Computed values

PBEsol on HSE06 geometries predicts that O on N's site in BN (F-43m) (charge 0, spin 1/2, about Td symmetry, nucleus: O with 4 B at 1.65 Å, part of the defect, 1.65 Å from the atom with the most spin) (remark: this charge is never the stable one; may not be the lowest state of this charge; not fully relaxed; the cell is far too small for this state) has an isotropic ¹⁷O HFCC of -180 MHz, an A_dip(¹⁷O) (A∥ = A_iso + 2A_dip) of 0.00 MHz, a ¹⁷O nuclear quadrupole coupling e²Qq/h of 0.00 MHz and a net spin within the atom's Voronoi cell of 0.020 electrons. ωB97M-V/SMD//B3LYP-D4 with no outer waters gives [Ru(SO4)2(H2O)4]− in water (octahedral, doublet, ligand bound by 2 sulfuryl O; ligand, in any protonation state: sulfate) a Wiberg bond order from Ru to the ligand's sulfuryl O of 0.50, a smallest WBI between Ru and a coordinated water molecule of 0.34 and a maximum Ru–OH₂ Wiberg bond index of 0.35. r2SCAN+rVV10 predicts that the etch step (*NH)2(*O)Si(OH) + HCl(g) → (*NH)(*O)SiCl(OH) + *NH2 (HCl breaking the Si-N back bond) on amorphous Si2N2O with 1.7 NH2, 3.4 OH and 3.4 NH per nm² (at the Si that starts bonded to O at 1.62, O at 1.66, N at 1.70 and N at 1.73 Å, whose 1.73 Å bond breaks, 1.18 nm² cell) (remark: a proton is already shared or passed in the adsorbed state; one patch of a glass that a learned potential made; one site of one small amorphous model; the saddle covers only a later part of the step; the surface is metastable, as it has a lower form) has a zero-point energy correction to the barrier relative to the adsorbed reactant of 0.07 eV. RPBE ΔSCF on r2SCAN+rVV10 geometries gives a surface Ru atom (bonded to 9 Ru, and to C of the adsorbate; 1.1 Å below the adsorbate-free surface's top heavy atom) beside the adsorbed product of the step Ru(dmbd)(CO)3 → Ru(dmbd)(CO)2* + CO* (dmbd = 2,3-dimethylbutadiene) on Ru(0001)-(2×2) with 0.25 ML of O in hcp sites (adsorbed at a surface density of 0.99 × 10¹⁴ per cm²) (remark: its lab check passed, but had no case like this; the product may have lower forms) a binding energy of the Ru 3d5/2 photoemission line (zero at the Fermi level, calibrated using one measured line) of 279.82 eV and a Ru 3d5/2 BE shift from the substrate signal of -0.18 eV.